Simulation summary

With r²SCAN+rVV10, we obtain for PaRb$_{2}$Te$_{4}$U (P2/m) a Pa-projected spin moment magnitude from a calculation with spin-orbit coupling of 1.35 μ_B and a U-projected spin moment magnitude from a calculation with spin-orbit coupling of 2.65 μ_B.
With r²SCAN+U, we obtain for CsKNpF6 (P-31c) a Np-projected spin moment magnitude from a calculation with spin-orbit coupling of 2.45 μ_B and a total spin mag. moment incl. SO coupling of 2.87 μB per formula unit.
With r²SCAN+U, we obtain for Br$_{4}$Cs$_{2}$O$_{2}$Pu (P2$_{1}$/c) a Pu-projected spin moment magnitude from a calculation with spin-orbit coupling of 1.51 μ_B and a total spin mag. moment incl. SO coupling of 1.86 μB per formula unit.
Calculations on PuTe$_{4}$Tl$_{5}$ (C2/m) with r²SCAN+rVV10 yield a Pu-projected spin moment magnitude from a calculation with spin-orbit coupling of 4.79 μ_B.